First-principles data

SevenNet-0 (machine-learned potential) run on NbW3Se8 (Pmm2), neutral tungsten monovacancy (VW) (site 3 of 3), 24 atoms per supercell, pure elements as reference (remark: doubtful: it includes the strain energy of another functional's geometry) finished: formation enthalpy = 2.7 eV
PBEsol run on GeSi5N8 (I-4), neutral N vacancy (next to 1 Ge and 2 Si), 28-atom cell, from the pure elements (remark: doubtful) finished: formation enthalpy = 4.3 eV